1. native oxide of Co metal (wurtzite CoO(0001) model, 5.7 bridging OH groups per nm²), reaction [C4H9O3P]H* + MoCl5 → [C4H9O3P]MoCl4* + HCl at a full inhibitor layer of butylphosphonic acid (bound by BuPO3H2 → PC4H10O3* + H*; 2.8 per nm²), 1.40 nm² cell: r2SCAN+rVV10 (remark: an unconfirmed saddle; its electronic state is in doubt) dTS(H–Cl), reacting atoms 1.38 Å, dTS(Mo–O), reacting atoms 1.94 Å, dTS(O–H), reacting atoms 1.47 Å, dTS(Mo–Cl), reacting atoms 3.53 Å
2. rutile SnO₂(110), hydroxylated (terminal OH: 4.7 nm⁻², bridging OH: 4.7 nm⁻²), reaction O-H* + MoO2Cl2 → O-MoO2Cl* + HCl at a full inhibitor layer of (dimethylamino)trimethylsilane (bound by SiMe3(NMe2) + H* → SiC3H9* + C2H7N; 2.3 per nm²), less one molecule per cell,, 1.29 nm² cell: r2SCAN+rVV10 (remark: sensitive to the slab's thickness) dTS(H–Cl), reacting atoms 1.43 Å, dTS(Mo–O), reacting atoms 1.95 Å, dTS(O–H), reacting atoms 1.42 Å, dTS(Mo–Cl), reacting atoms 2.78 Å
3. amorphous WO3 with 4.1 OH per nm² (a model of tungsten's native oxide), reaction O-H* + HfCl4 → O-HfCl3* + HCl at a full inhibitor layer of trimethoxy(propyl)silane (bound by Si(nPr)(OMe)3 + H* → SiC5H13O2* + CH4O; 2.0 per nm²), less one molecule per cell,, 1.46 nm² cell: r2SCAN+rVV10 (remark: an unconfirmed saddle; one patch of a glass that a learned potential made) dTS(H–Cl), reacting atoms 1.50 Å, dTS(Hf–O), reacting atoms 2.15 Å, dTS(O–H), reacting atoms 1.26 Å, dTS(Hf–Cl), reacting atoms 2.84 Å
4. amorphous SiO₂ surface with an OH density of 4.1 nm⁻², reaction O-H* + MoCl5 → O-MoCl4* + HCl at a full inhibitor layer of phenol (bound by phenol + OH* → C6H5O* + H2O; 4.1 per nm²), less one molecule per cell,, 1.45 nm² cell: r2SCAN+rVV10 (remark: one patch of a glass that a learned potential made; the slab has a lower form) dTS(H–Cl), reacting atoms 1.39 Å, dTS(Mo–O), reacting atoms 2.06 Å, dTS(O–H), reacting atoms 1.45 Å, dTS(Mo–Cl), reacting atoms 2.72 Å
5. amorphous HfO₂ surface with an OH density of 6.7 nm⁻², reaction O-H* + HfCl4 → O-HfCl3* + HCl at a full inhibitor layer of methanethiol (bound by MeSH + OH* → CH3S* + H2O; 3.3 per nm²), 1.19 nm² cell: r2SCAN+rVV10 (remark: one patch of a glass that a learned potential made) dTS(H–Cl), reacting atoms 2.12 Å, dTS(Hf–O), reacting atoms 2.91 Å, dTS(O–H), reacting atoms 0.98 Å, dTS(Hf–Cl), reacting atoms 2.44 Å
6. amorphous Al₂O₃ surface with an OH density of 7.2 nm⁻², reaction O-H* + MoCl5 → O-MoCl4* + HCl at a full inhibitor layer of trimethoxy(phenyl)silane (bound by SiPh(OMe)3 + H* → SiC8H11O2* + CH4O; 1.8 per nm²), 1.11 nm² cell: r2SCAN+rVV10 (remark: one patch of a glass that a learned potential made; the slab has a lower form) dTS(H–Cl), reacting atoms 1.46 Å, dTS(Mo–O), reacting atoms 1.94 Å, dTS(O–H), reacting atoms 1.32 Å, dTS(Mo–Cl), reacting atoms 2.70 Å
7. Si₀.₅Ge₀.₅(100) with OH on each dimer's Si and H on its Ge, on alternate sides of the row, reaction O-H* + MoO2Cl2 → O-MoO2Cl* + HCl at a full inhibitor layer of (dimethylamino)trimethylsilane (bound by SiMe3(NMe2) + H* → SiC3H9* + C2H7N; 3.3 per nm²), less one molecule per cell,, 1.22 nm² cell: r2SCAN+rVV10 (remark: one random arrangement of the alloy) dTS(H–Cl), reacting atoms 1.43 Å, dTS(Mo–O), reacting atoms 1.98 Å, dTS(O–H), reacting atoms 1.37 Å, dTS(Mo–Cl), reacting atoms 2.78 Å
8. clean (110) facet of W, reaction [C6H5O3P]H* + MoCl5 → [C6H5O3P]MoCl4* + HCl at a full inhibitor layer of phenylphosphonic acid (bound by PhPO3H2 → PC6H6O3* + ½ H2; 2.0 per nm²), 1.48 nm² cell: r2SCAN+rVV10 dTS(H–Cl), reacting atoms 1.47 Å, dTS(Mo–O), reacting atoms 2.22 Å, dTS(O–H), reacting atoms 1.32 Å, dTS(Mo–Cl), reacting atoms 2.57 Å